Calculated properties

bare Mo(110), inhibitor layer of (dimethylamino)dimethyl(octyl)silane (bound by SiMe2(nOct)(NMe2) → SiC12H28N* + ½ H2), 1.54 nm² cell, 0.7 molecules per nm²
functional: r2SCAN+rVV10
fractional coverage based on van der Waals radii: 0.52
largest opening diameter: 6.3 Å
mean thickness of the molecular layer, from the surface to each molecule's top atom: 5.5 Å

a-Si$_3$N$_4$ with an areal density of 4.3 per nm² for NH$_2$ and 4.3 per nm² for NH, inhibitor layer of butylamine (bound by BuNH2 → C4H11N*), grafting density 0.9 molecules/nm², 1.16 nm² simulation cell
functional: r2SCAN+rVV10
remark: one patch of a glass that a learned potential made; sensitive to the site; the slab has a lower form
fractional coverage based on van der Waals radii: 0.25
largest opening diameter: 8.0 Å
mean thickness of the molecular layer, from the surface to each molecule's top atom: 4.2 Å

amorphous Ta2O5 with 4.7 OH per nm², inhibitor layer of pyridine (bound by pyridine → pyridine*), 1.27 nm² cell, 0.8 molecules per nm²
functional: r2SCAN+rVV10
remark: one patch of a glass that a learned potential made; the slab has a lower form
fractional coverage based on van der Waals radii: 0.21
largest opening diameter: 9.5 Å
mean thickness of the molecular layer, from the surface to each molecule's top atom: 1.9 Å

a-TiO$_2$ slab with 4.1 surface OH per nm², inhibitor layer of butanethiol (bound by BuSH + OH* → C4H9S* + H2O), grafting density 0.7 molecules/nm², 1.46 nm² simulation cell
functional: r2SCAN+rVV10
remark: one patch of a glass that a learned potential made
fractional coverage based on van der Waals radii: 0.24
largest opening diameter: 8.5 Å
mean thickness of the molecular layer, from the surface to each molecule's top atom: 1.1 Å

a-SiO$_2$ (F coverage: 4.1 nm⁻²), full inhibitor layer of (dimethylamino)trimethylsilane (bound by SiMe3(NMe2) → SiC3H9* + C2H6N*, opening a bond of the surface), grafting density 0.7 molecules/nm², 1.45 nm² simulation cell
functional: r2SCAN+rVV10
remark: one more molecule would fit; one patch of a glass that a learned potential made; sensitive to the site; the slab has a lower form; this layer may not form
fractional coverage based on van der Waals radii: 0.35
largest opening diameter: 6.2 Å
mean thickness of the molecular layer, from the surface to each molecule's top atom: 2.3 Å

Ru(0001) (clean surface), inhibitor layer of ethanol (bound by EtOH → C2H5O* + ½ H2), grafting density 0.6 molecules/nm², 1.57 nm² simulation cell
functional: r2SCAN+rVV10
fractional coverage based on van der Waals radii: 0.12
largest opening diameter: 10.4 Å
mean thickness of the molecular layer, from the surface to each molecule's top atom: 4.5 Å

bare TiN(100), inhibitor layer of butanethiol (bound by BuSH → C4H9S* + ½ H2), 1.78 nm² cell, 0.6 molecules per nm²
functional: r2SCAN+rVV10
fractional coverage based on van der Waals radii: 0.18
largest opening diameter: 11.0 Å
mean thickness of the molecular layer, from the surface to each molecule's top atom: 4.5 Å

bare Cu(110), inhibitor layer of aniline (bound by aniline → C6H6N* + ½ H2), 1.08 nm² cell, 0.9 molecules per nm²
functional: r2SCAN+rVV10
fractional coverage based on van der Waals radii: 0.35
largest opening diameter: 7.4 Å
mean thickness of the molecular layer, from the surface to each molecule's top atom: 2.7 Å

a-HfO$_2$ slab with 6.7 surface OH per nm², inhibitor layer of 1,2-ethanedithiol (bound by ethanedithiol + OH* → C2H5S2* + H2O), grafting density 0.8 molecules/nm², 1.19 nm² simulation cell
functional: r2SCAN+rVV10
remark: one patch of a glass that a learned potential made
fractional coverage based on van der Waals radii: 0.23
largest opening diameter: 9.2 Å
mean thickness of the molecular layer, from the surface to each molecule's top atom: 3.3 Å

W(110) (clean surface), inhibitor layer of trichloro(propyl)silane (bound by Si(nPr)Cl3 → SiC3H7* + 3 Cl*), grafting density 0.7 molecules/nm², 1.48 nm² simulation cell
functional: r2SCAN+rVV10
fractional coverage based on van der Waals radii: 0.37
largest opening diameter: 5.5 Å
mean thickness of the molecular layer, from the surface to each molecule's top atom: 5.3 Å

a-Al$_2$O$_3$ slab with 7.2 surface OH per nm², inhibitor layer of ethanol (bound by EtOH + OH* → C2H5O* + H2O), grafting density 0.9 molecules/nm², 1.11 nm² simulation cell
functional: r2SCAN+rVV10
remark: one patch of a glass that a learned potential made; the slab has a lower form
fractional coverage based on van der Waals radii: 0.17
largest opening diameter: 9.8 Å
mean thickness of the molecular layer, from the surface to each molecule's top atom: 1.9 Å

OH-terminated a-MoO$_3$ (4.1 OH/nm²) as a model for molybdenum native oxide, inhibitor layer of aniline (bound by aniline + OH* → C6H6N* + H2O), grafting density 0.7 molecules/nm², 1.46 nm² simulation cell
functional: r2SCAN+rVV10
remark: one patch of a glass that a learned potential made; this layer may not form
fractional coverage based on van der Waals radii: 0.16
largest opening diameter: 9.5 Å
mean thickness of the molecular layer, from the surface to each molecule's top atom: 5.0 Å